Computed values

Task: estimate the r2SCAN + T-matrix and Boltzmann transport result for Ta on Si's site in 4H-SiC (P63mc) (4H polytype, quasi-cubic (k) Si site, charge +1, no free-carrier scattering, 1e20 defects/cm³, averaged over directions) (remark: this method missed its lab check on dopants that give free carriers; the defect's scattering is probably a little low).
Answer: lattice thermal conductivity suppression (1 − κL/κL,0) at 300 K 69 % and increase in thermal resistivity at 300 K 5.2 m K/kW